I4/mmm OsAl2(001) on Fd-3m MgRh2O4(100) by r²SCAN+rVV10 with HSE06 band edges → valence offset (film less substrate) 0.98 eV, conduction offset (film less substrate) -1.10 eV
La (111) in contact with Ti-ended 211 MAX-type Ti2AlC (0001) by r²SCAN+rVV10 → work of separation 2.82 J/m², work of adhesion (at most twice the metal's surface energy) 1.70 J/m², contact angle 0 degrees, spacing 2.92 Å
film of hexagonal MoSe2 (0001) on rhombohedral Bi2Te3 (0001) by r²SCAN+rVV10 → work of separation 0.27 J/m², shortest distance across 3.65 Å, interface dipole 0.05 eV
P4/mbm YB4(110) on Fm-3m CaF2(111) by r²SCAN+rVV10 → shortest distance across 1.49 Å, interface dipole 1.78 eV
film of rhombohedral Sb (0001) on cubic PbS (111) by r²SCAN+rVV10 → shortest distance across 3.44 Å, interface dipole 0.34 eV
film of monoclinic TiS3 (001) on eulytine-type Bi4Ge3O12 (100) by r²SCAN+rVV10 → work of separation 0.03 J/m², shortest distance across 1.60 Å, interface dipole 0.21 eV
P42/nmc ZrO2(001) on P4/mmm TiAl(110) by r²SCAN+rVV10 (remark: this method missed its lab check) → static permittivity of the film along the normal 17.9
4H-SiC–a-Hf0.8Nb0.2O2.1 interface by r²SCAN with hybrid band edges (remark: a learned potential made the glass; this method failed a lab check: barrier for electrons) → electron barrier 0.142 eV
tetragonal XeF2 (101) covered by tetragonal BaSrTi2O6 (110) [perovskite (100)] by r²SCAN+rVV10 with HSE06 band edges → valence offset (film less substrate) 2.09 eV, conduction offset (film less substrate) 1.52 eV
film of rhombohedral Ca2AsI (10-14) on cubic GaSb (110) by r²SCAN+rVV10 → work of separation 0.58 J/m², shortest distance across 2.55 Å, interface dipole -1.14 eV
Fd-3m LiGa(100) on F-43m YPtSb(100) by r²SCAN+rVV10 → shortest distance across 2.49 Å, interface dipole -0.23 eV
tetragonal BaTe2 (100) covered by hexagonal MoSe2 (0001) by r²SCAN+rVV10 with HSE06 band edges → valence offset (film less substrate) -0.96 eV, conduction offset (film less substrate) -0.63 eV
film of cubic TiIr3 (111) on palmierite-type Sr3V2O8 (0001) by r²SCAN+rVV10 (remark: this method failed a lab check: work of separation) → work of separation 1.19 J/m²
anti-K2NiF4-type Ca4P2O (001) covered by orthorhombic Ba2ZnSb2 (010) by r²SCAN+rVV10 with HSE06 band edges → valence offset (film less substrate) 0.94 eV, conduction offset (film less substrate) -0.48 eV
monolayer BiOBr on Bi(0001) by r²SCAN+rVV10 with HSE06 band edges (remark: this method failed a lab check: a barrier's change between two contacts, against spectra) → hole barrier 3.42 eV
Au/F-terminated diamond (111) contact by r²SCAN with HSE06 band edges (remark: this method failed its lab check) → electron barrier 1.50 eV, hole barrier 3.79 eV
film of HfO2 (011) [Pbca] on 1L WSe2 by r²SCAN+rVV10 (remark: this method missed its lab check) → static permittivity of the film's bulk crystal along the normal 19.6, electronic permittivity of the film's bulk crystal along the normal 4.79
Se_Si substitutional defect at the Si(001)-SiO2 interface, graded-interface model, incorporated dose: 1.69x10^14 at/cm2 by HSE06 (remark: another sort of site lies lower; energies inside the oxide are probably several eV too high; a lone dopant may differ; an idealized interface; this method failed its lab check) → energy relative to the main interface site (in place of Si, in the interior of Si) 1.00 eV, energy relative to the main interface site (in place of Si, in the first atomic layer of Si) 0.00 eV, energy relative to the main interface site (in place of O, in the interface) -1.11 eV, energy relative to the main interface site (in place of Si, in the interior of SiO2) 7.95 eV
film of rhombohedral BaNiF6 (11-20) on rhombohedral InSe (0001) by r²SCAN+rVV10 → work of separation 0.27 J/m², shortest distance across 2.73 Å, interface dipole 1.35 eV
VSb2/4H-SiC (0001) contact by r2SCAN → interface energy 1.51 J/m²
amorphous Sr0.6Ta0.4O1.6 on 4H-SiC by dielectric-dependent PBE0 (remark: a learned potential made the glass) → calculated insulator gap 6.160 eV
1L antimonene contacted by NiSi2 (110) by r²SCAN+rVV10 with HSE06 band edges (remark: this method failed a lab check: a barrier's change between two contacts, against spectra) → electron barrier 0.725 eV, hole barrier 0.745 eV
tetragonal ZnSnP2 (100) covered by tetragonal ZnSnAs2 (100), fit 2 by r²SCAN+rVV10 with dielectric-dependent hybrid r²SCAN band edges (remark: not checked against measurements) → valence offset (film less substrate) 0.46 eV, conduction offset (film less substrate) -0.69 eV
film of SiO2 (100) [I-42d] on face-centered cubic Al (100) by r²SCAN+rVV10 (remark: an idealized interface; this method failed its lab check) → inverse interface capacitance with frozen ions -1.3 m²/F, added equivalent oxide thickness with frozen ions -0.5 Å